Computed values

Task: estimate the PBEsol result for the band of the antisymmetric C-H stretch of CH3 bonded to Al (4 modes per cell) at the reacting site before the step O-H* + O-AlMe2* → (O)2AlMe* + CH4 (earlier: AlMe3 monomer binds at O-H and loses Me as CH4) on InGaZnO4 (amorphous, surface OH: 6.9 nm⁻²) (A_cell = 1.2 nm²) (remark: one small patch, and a learned potential made the glass).
Answer: average bond length for the stretching mode 1.107 Å

Q: What does PBEsol ΔSCF on r2SCAN+rVV10 geometries give for a Si atom (in C6H14NSi; bonded to N, and to 3 Pd of the surface) of reacted SiH3(NiPr2) (split into C6H14NSi (on Pd) and 3 × H (on Pd)) on pristine Pd(111) (surface coverage 0.95 nm⁻²) (remark: its lab check passed, but had no case like this; other products may be lower)?
A: The Si 2p3/2 binding energy (referenced to the Fermi level, calibrated to one measured line) is 99.79 eV.